Relaxed structures from a DFT study of Ru(EtCp)(dmpd) adsorbed on Ru(10-15) precovered with 1.2 dmpd per nm²

They can include metastable forms and reference structures, such as a clean host or a free molecule. Learned potentials proposed many of the starting structures, and made any amorphous part.

A slab (C28H42Ru101), relaxed in rev-vdW-DF2 with the first 50 atoms held:
171
Lattice="14.2115 0 0 -6.4626 11.9131 0 0 0 25" pbc="T T F"
Ru 7.378 0.919 6
Ru 6.086 3.301 6
Ru 4.793 5.684 6
Ru 3.501 8.067 6
Ru 2.208 10.449 6
Ru 0.273 0.148 6.134
Ru -1.02 2.53 6.134
Ru -2.312 4.913 6.134
Ru -3.605 7.296 6.134
Ru -4.897 9.678 6.134
Ru 4.793 1.058 6.803
Ru 3.501 3.441 6.803
Ru 2.208 5.824 6.803
Ru 0.916 8.206 6.803
Ru -0.377 10.589 6.803
Ru 11.899 0.287 6.937
Ru 10.607 2.67 6.937
Ru 9.314 5.053 6.937
Ru 8.022 7.435 6.937
Ru 6.729 9.818 6.937
Ru 2.208 1.198 7.607
Ru 0.916 3.581 7.607
Ru -0.377 5.963 7.607
Ru -1.669 8.346 7.607
Ru -2.962 10.729 7.607
Ru 9.314 0.427 7.741
Ru 8.022 2.81 7.741
Ru 6.729 5.192 7.741
Ru 5.437 7.575 7.741
Ru 4.144 9.957 7.741
Ru -0.377 1.338 8.411
Ru -1.669 3.72 8.411
Ru -2.962 6.103 8.411
Ru -4.254 8.485 8.411
Ru -5.547 10.868 8.411
Ru 6.729 0.567 8.544
Ru 5.437 2.949 8.544
Ru 4.144 5.332 8.544
Ru 2.852 7.714 8.544
Ru 1.559 10.097 8.544
Ru 11.25 1.477 9.214
Ru 9.957 3.86 9.214
Ru 8.665 6.242 9.214
Ru 7.372 8.625 9.214
Ru 6.08 11.008 9.214
Ru 4.144 0.706 9.348
Ru 2.852 3.089 9.348
Ru 1.559 5.471 9.348
Ru 0.267 7.854 9.348
Ru -1.026 10.237 9.348
Ru 8.676 1.621 10.026
Ru 7.384 4.002 10.024
Ru 6.094 6.38 10.034
Ru 4.795 8.759 10.031
Ru 3.502 11.148 10.019
Ru 1.56 0.851 10.12
Ru 0.273 3.236 10.129
Ru -1.027 5.613 10.108
Ru -2.312 7.998 10.123
Ru -3.602 10.381 10.125
Ru 6.085 1.742 10.786
Ru 4.785 4.138 10.784
Ru 3.479 6.518 10.793
Ru 2.211 8.905 10.781
Ru 0.913 11.293 10.771
Ru 13.178 0.951 10.946
Ru 11.873 3.387 10.921
Ru 10.587 5.75 10.925
Ru 9.296 8.134 10.918
Ru 8.001 10.521 10.948
Ru 3.47 1.873 11.621
Ru 2.181 4.273 11.59
Ru 0.878 6.646 11.627
Ru -0.415 9.028 11.606
Ru -1.688 11.444 11.637
Ru 10.569 1.102 11.75
Ru 9.301 3.49 11.745
Ru 5.407 10.623 11.739
Ru 8.003 5.861 11.805
Ru 6.693 8.258 11.764
Ru 0.877 2.019 12.312
Ru -1.67 6.814 12.306
Ru -2.973 9.173 12.303
Ru -4.24 11.588 12.299
Ru -0.38 4.434 12.35
Ru 7.996 1.244 12.472
Ru 6.654 3.584 12.467
Ru 5.406 6.017 12.499
Ru 4.043 8.362 12.489
Ru 2.824 10.766 12.461
Ru 12.478 2.183 13.07
Ru 11.367 4.579 13.132
Ru 9.981 6.975 13.084
Ru 8.677 9.354 13.1
Ru 4.11 3.726 13.239
Ru 1.585 8.525 13.23
Ru 7.502 11.792 13.19
Ru 2.717 6.129 13.333
Ru 0.294 10.903 13.289
Ru 5.483 1.435 13.377
Ru 7.743 6.945 14.245
H 0.364 3.531 14.434
C 0.126 4.612 14.527
H 4.875 5.494 14.473
H 2.482 3.517 14.695
H 7.246 4.087 14.663
H -3.72 7.733 14.764
C 12.067 3.636 14.936
C 2.604 4.609 14.907
C 5.849 5.866 14.879
H 12.596 2.626 14.992
C -1.253 4.783 14.974
C 1.343 5.348 14.967
H -3.473 11.173 15.027
H 1.695 0.584 15.071
C 0.608 0.652 15.095
C 7.026 5.064 15.105
C 9.419 7.99 15.148
C -4.888 9.495 15.125
C 0.7 9.604 15.066
C 8.001 10.053 15.222
H 8.981 0.565 15.315
H 5.073 8.944 15.294
H 1.586 8.973 15.335
H -0.251 9.136 15.349
H -2.751 9.59 15.286
H 3.01 10.784 15.328
C -0.33 11.799 15.335
H 3.796 1.263 15.443
C 4.691 1.89 15.368
H -1.427 6.926 15.356
H 3.916 7.65 15.41
H 7.201 9.329 15.386
C 0.882 11.019 15.351
H -1.258 11.226 15.423
C 7.545 11.423 15.361
C 5.994 1.312 15.539
H 0.248 1.615 15.463
C -3.626 10.214 15.542
H 11.22 3.622 15.636
H 5.441 10.945 15.593
H 7.97 2.286 15.702
C 2.265 11.494 15.728
H 4.559 2.894 15.781
H 3.274 4.792 15.758
C -1.725 5.963 15.795
C 5.906 7.021 15.75
H 12.298 0.722 15.941
H -2.821 5.954 15.868
C 4.827 8.049 15.894
H 0.56 7.109 16.023
C 6.202 11.604 16.036
C 7.823 5.732 16.073
C 1.261 6.282 16.161
H 9.507 7.568 16.168
C 7.055 2.099 16.281
H 2.249 6.711 16.381
H 8.772 5.38 16.472
C 7.113 6.923 16.474
H 6.651 3.068 16.598
H -3.612 10.396 16.634
H -1.315 5.904 16.818
H 2.384 11.531 16.827
H 0.943 5.717 17.059
H 6.279 11.365 17.113
H 7.343 1.546 17.191
H 7.467 7.648 17.205
C 4.539 8.447 17.342
H 3.709 9.168 17.387
H 5.413 8.92 17.813
H 4.265 7.569 17.947

A slab (C28H42Ru101), relaxed in rev-vdW-DF2 with the first 50 atoms held:
171
Lattice="14.2115 0 0 -6.4626 11.9131 0 0 0 32.5" pbc="T T F"
Ru 7.378 0.919 6
Ru 6.086 3.301 6
Ru 4.793 5.684 6
Ru 3.501 8.067 6
Ru 2.208 10.449 6
Ru 0.273 0.148 6.134
Ru -1.02 2.53 6.134
Ru -2.312 4.913 6.134
Ru -3.605 7.296 6.134
Ru -4.897 9.678 6.134
Ru 4.793 1.058 6.803
Ru 3.501 3.441 6.803
Ru 2.208 5.824 6.803
Ru 0.916 8.206 6.803
Ru -0.377 10.589 6.803
Ru 11.899 0.287 6.937
Ru 10.607 2.67 6.937
Ru 9.314 5.053 6.937
Ru 8.022 7.435 6.937
Ru 6.729 9.818 6.937
Ru 2.208 1.198 7.607
Ru 0.916 3.581 7.607
Ru -0.377 5.963 7.607
Ru -1.669 8.346 7.607
Ru -2.962 10.729 7.607
Ru 9.314 0.427 7.741
Ru 8.022 2.81 7.741
Ru 6.729 5.192 7.741
Ru 5.437 7.575 7.741
Ru 4.144 9.957 7.741
Ru -0.377 1.338 8.411
Ru -1.669 3.72 8.411
Ru -2.962 6.103 8.411
Ru -4.254 8.485 8.411
Ru -5.547 10.868 8.411
Ru 6.729 0.567 8.544
Ru 5.437 2.949 8.544
Ru 4.144 5.332 8.544
Ru 2.852 7.714 8.544
Ru 1.559 10.097 8.544
Ru 11.25 1.477 9.214
Ru 9.957 3.86 9.214
Ru 8.665 6.242 9.214
Ru 7.372 8.625 9.214
Ru 6.08 11.008 9.214
Ru 4.144 0.706 9.348
Ru 2.852 3.089 9.348
Ru 1.559 5.471 9.348
Ru 0.267 7.854 9.348
Ru -1.026 10.237 9.348
Ru 8.668 1.62 10.019
Ru 7.384 4.006 10.024
Ru 6.087 6.39 10.023
Ru 4.794 8.766 10.013
Ru 3.502 11.152 10.012
Ru 1.56 0.849 10.117
Ru 0.268 3.223 10.116
Ru -1.019 5.618 10.12
Ru -2.311 7.996 10.119
Ru -3.607 10.375 10.117
Ru 6.077 1.763 10.774
Ru 4.79 4.137 10.771
Ru 3.49 6.524 10.797
Ru 2.198 8.906 10.792
Ru 0.907 11.286 10.792
Ru 13.186 0.984 10.924
Ru 10.589 5.744 10.95
Ru 9.295 8.127 10.947
Ru 8.007 10.511 10.95
Ru 11.88 3.36 10.95
Ru 3.481 1.886 11.627
Ru 2.168 4.268 11.613
Ru 0.893 6.656 11.649
Ru -1.703 11.405 11.615
Ru 10.581 1.11 11.72
Ru 9.287 3.493 11.739
Ru 6.703 8.267 11.739
Ru -0.404 9.037 11.659
Ru 5.414 10.648 11.714
Ru 7.99 5.876 11.751
Ru 0.896 2.029 12.325
Ru -0.393 4.426 12.322
Ru -1.713 6.789 12.34
Ru -3.004 9.16 12.338
Ru -4.261 11.565 12.322
Ru 7.974 1.242 12.468
Ru 6.705 3.638 12.46
Ru 5.392 6.017 12.465
Ru 4.085 8.379 12.475
Ru 2.784 10.773 12.474
Ru 12.586 2.225 13.147
Ru 11.317 4.591 13.119
Ru 9.994 6.965 13.091
Ru 8.728 9.367 13.121
Ru 1.606 8.582 13.231
Ru 7.432 11.717 13.151
Ru 5.453 1.397 13.301
Ru 4.146 3.81 13.291
Ru 2.87 6.209 13.259
Ru 0.307 10.95 13.251
H 4.741 10.742 14.829
H 10.283 0.612 14.922
C 12.349 3.286 15.074
C 3.302 4.654 15.137
C 8.115 10.84 15.078
C 5.51 0.271 15.174
C 13.202 0.971 15.186
C 12.056 1.869 15.195
C 6.789 11.43 15.177
C 4.634 2.581 15.302
H 11.516 3.974 15.341
H 2.387 4.086 15.341
H 5.892 9.481 15.275
H 8.174 9.758 15.327
H -1.966 11.782 15.286
H -0.055 1.454 15.421
C 5.768 1.676 15.42
H 3.655 2.093 15.378
H 9.965 2.291 15.364
H -0.89 3.67 15.395
C 4.596 4.032 15.381
H 6.692 4.681 15.37
H -5.233 11.402 15.445
C 10.649 1.448 15.534
H 7.577 2.915 15.45
H 3.222 5.717 15.457
C 5.613 10.529 15.462
H -0.174 11.479 15.524
H 5.505 5.963 15.619
C 5.733 4.91 15.85
H 7.809 1.213 15.867
C 7.12 2.064 15.97
H 5.306 10.627 16.519
H 10.588 1.154 16.598
H 5.862 4.819 16.943
H 7.041 2.315 17.042
H -3.597 7.452 17.943
C -3.603 7.619 19.034
H -3.411 8.689 19.198
H 9.603 7.383 19.411
H -0.326 6.707 19.622
H -1.089 8.36 19.616
C -2.532 6.783 19.692
C -1.207 7.3 19.866
H 10.24 5.247 20.151
C -2.915 5.519 20.25
H -0.051 5.227 20.658
C -2.142 4.733 21.164
H 11.528 2.662 21.413
C -0.779 5.074 21.455
H 8.74 6.355 21.784
Ru -2.041 6.794 21.809
C 11.371 3.629 21.92
H 10.287 3.798 22.001
H -0.353 4.575 22.332
H -3.988 9.035 22.269
H -1.356 9.614 22.317
H 8.149 7.82 22.596
C 8.394 6.758 22.747
C -3.221 8.451 22.775
C -1.828 8.764 22.806
H 11.787 3.534 22.933
H 7.466 6.241 23.029
C -3.433 7.236 23.508
C -1.151 7.757 23.56
C 9.465 6.58 23.822
H -0.088 7.725 23.783
H 9.642 5.507 24.001
C -2.148 6.807 23.987
H -1.966 5.923 24.598
H 9.089 6.987 24.779
